First-principles data

Calculations on AgLa5Rh2 in I4/mcm with r²SCAN yield a field gradient Vzz (Rh) of 2.91 ×10²¹ V/m², a field gradient's asymmetry (Rh) of 0.94, a field gradient Vzz (Ag) of -5.14 ×10²¹ V/m² and a field gradient's asymmetry (Ag) of 0.00.
Calculations on BrLa4N2 in R-3m with r²SCAN+rVV10 yield a formation energy of -1.43 eV/atom.
With r²SCAN+rVV10, we obtain for Li2Rb2Te4Th in C2/m a distance to the next valence band of 0.01 eV.
With r²SCAN+rVV10, we obtain for Na2LiNp3Se6 in C2/m an electron density of states mass of 0.67 m_e, an effective density of conduction states at 300 K of 1.4e+19 per cm³, a distance to the next conduction band of its spin of 0.24 eV, a distance to the conduction bottom of the other spin of 0.60 eV, a hole mass of 1.5 m_e and a hole density of states mass of 1.5 m_e.
With r²SCAN, we obtain for Zr3CoAl3Ge2 in P-62m a resistivity times mean free path along worst axis of 24.2 ×10⁻¹⁶ Ω m² and a spin polarisation of current of -28 %.
Calculations on Ca3In2Pd2 in Pbcm with r²SCAN yield an electrons per atom (filled shells, Pd 4d) of 9.5, a band centre from the Fermi level (filled shells, Pd 4d) of -2.97 eV, an electrons per atom (filled shells, In 5s) of 1.5, a band centre from the Fermi level (filled shells, In 5s) of -5.48 eV, an electrons per atom (filled shells, In 5p) of 2.9 and a band centre from the Fermi level (filled shells, In 5p) of -1.72 eV.
With r²SCAN+rVV10, we obtain for CLa3Sb in Pm-3m an interband ε2 (0.5 eV) of 4.3, an interband ε2 (0.75 eV) of 33, an interband ε2 (1 eV) of 29, an interband ε2 (1.25 eV) of 12, an interband ε2 (1.5 eV) of 7.5 and an interband ε2 (2 eV) of 4.6.
Calculations on F8OsPb2 in P-1 with r²SCAN+rVV10 yield a sizes of spin moments (with spin-orbit coupling, Os) of 0.92 μB.
With r²SCAN, we obtain for NaMgP in P4/nmm a bulk modulus of 41 GPa.
Calculations on ClFH2Si in Cmc21 with r²SCAN+rVV10 shifted to the HSE06 gap yield a refractive index at long wavelengths of 1.55, an electronic permittivity of 2.42, a refractive index at 589 nm of 1.57, a birefringence at long wavelengths of 0.113, a birefringence at 589 nm of 0.121 and a Abbe number of 54.
Calculations on AuRh3Y4 in P4/mmm with r²SCAN yield a nearest neighbours (Y–Rh) of 2.97 Å and a nearest neighbours (Y–Au) of 3.02 Å.
Calculations on Au2CuGa in P4/mmm with r²SCAN yield a colour CIELAB (L*) of 85, a colour CIELAB (a*) of 3, a colour CIELAB (b*) of 9 and a colour CIELAB (C*) of 9.
With r²SCAN, we obtain for CeO6Rb3Sr2 in C2/m a volume of 19.0 Å³/atom.
Calculations on Ag3Mn3S8V in R-3m with r²SCAN yield a mean Bader basin volume (Ag) of 17.8 Å³, a mean Bader basin volume (Mn) of 10.0 Å³, a mean Bader basin volume (V) of 9.3 Å³ and a mean Bader basin volume (S) of 22.5 Å³.
Calculations on Bi2Cs2SY2 in I4/mmm with r²SCAN+rVV10 yield a mean Bader basin volume (Cs) of 43.6 Å³, a mean Bader basin volume (Y) of 17.5 Å³, a mean Bader basin volume (Bi) of 58.9 Å³ and a mean Bader basin volume (S) of 28.7 Å³.
With r²SCAN shifted to the HSE06 gap, we obtain for H-type La2O7Si2 in P-1 a refractive index at 589 nm (at 24° from b) of 1.79, a refractive index at 589 nm (at 18° from a) of 1.81 and a refractive index at 589 nm (at 23° from c) of 1.83.
Calculations on LiTh2(PO4)3 in Cc with r²SCAN yield an electrons per atom (filled shells, Th 6d) of 1.3, a band centre from the valence band top (filled shells, Th 6d) of -3.77 eV, an electrons per atom (filled shells, Th 5f) of 0.5, a band centre from the valence band top (filled shells, Th 5f) of -2.45 eV, an electrons per atom (filled shells, P 3p) of 1.0 and a band centre from the valence band top (filled shells, P 3p) of -4.95 eV.
With r²SCAN+rVV10, we obtain for C12H21NO in P-1 a hole mass (at 2° from a) of 6.6 m_e and a hole mass (at 3° from the normal to the ab plane) of 45 m_e.
Calculations on NbRuRhPt in Pmmm with r²SCAN yield an interband ε2 (0.5 eV) of 33, an interband ε2 (0.75 eV) of 32, an interband ε2 (1 eV) of 35, an interband ε2 (1.25 eV) of 37, an interband ε2 (1.5 eV) of 45 and an interband ε2 (2 eV) of 52.
Calculations on Ba4O12Pd3Y in R-3m with r²SCAN yield an electrons per atom (filled shells, Ba 5p) of 5.9, a band centre from the Fermi level (filled shells, Ba 5p) of -11.12 eV, an electrons per atom (filled shells, Y 4d) of 1.4, a band centre from the Fermi level (filled shells, Y 4d) of -2.74 eV, an electrons per atom (filled shells, Pd 4d) of 7.8 and a band centre from the Fermi level (filled shells, Pd 4d) of -4.00 eV.
With r²SCAN, we obtain for CuHfNbSi2 in C2/m an elastic constant (C44) of 134 GPa, an elastic constant (C55) of 105 GPa, an elastic constant (C66) of 118 GPa, an elastic constant (C15) of 9.5 GPa, an elastic constant (C25) of 1.9 GPa and an elastic constant (C35) of 1.4 GPa.
Calculations on CrO6PuZn in P-31c with r²SCAN yield a sizes of spin moments (with spin-orbit coupling, Cr) of 2.11 μB, a sizes of spin moments (with spin-orbit coupling, Pu) of 1.51 μB and a net spin moment (with spin-orbit coupling) of 3.91 μB per formula unit.
With r²SCAN+rVV10, we obtain for Sb2SeSn4Te in Fmm2 a colour CIELAB (L*) of 88, a colour CIELAB (a*) of -2, a colour CIELAB (b*) of 0.00 and a colour CIELAB (C*) of 2.
With r²SCAN shifted to the HSE06 gap, we obtain for IrO4Rb4 in I4/m a computed onset above band gap of 0.04 eV, an onset of direct absorption at 10 per μm of 3.09 eV, a direct absorption at 589 nm of 0.00 per μm and an efficiency of an ideal solar cell 0.5 μm thick by direct absorption of 3.1 %.